Simulation summary

wurtzite aluminium nitride, V_N–B_Al pair, charge 0, spin 1/2, about Cs symmetry, nucleus: Al with 3 N at 1.89 to 1.90 Å, 3.36 Å from the atom with the most spin / DD-PBE0 on HSE06 geometries (remark: the isotropic part lacks core polarization) / ²⁷Al isotropic hyperfine coupling constant 35.5 MHz / ²⁷Al anisotropic hyperfine constant b (A∥ = a + 2b) 4.59 MHz
α-Al2O3 (space group R-3c), C on Al's site next to Zn on Al's site, charge +2, spin 1, about C1 symmetry, nucleus: Al with 6 O at 1.79 to 2.00 Å, 3.32 Å from the atom with the most spin / DD-PBE0 on HSE06 geometries (remark: the isotropic part lacks core polarization) / ²⁷Al isotropic hyperfine coupling constant -14.3 MHz / ²⁷Al anisotropic hyperfine constant b (A∥ = a + 2b) 0.67 MHz